Simulation summary

G₀W₀@HSE06 predicts that Zn2PN3 [Cmc21] (on the r2SCAN structure) has a calculated E$_{g}$^dir of 5.59 eV.
HSEsol gives Fe$_{3}$Al$_{2}$Si$_{3}$O$_{12}$ [Ia-3d] a calculated E$_{g}$^dir of 3.69 eV.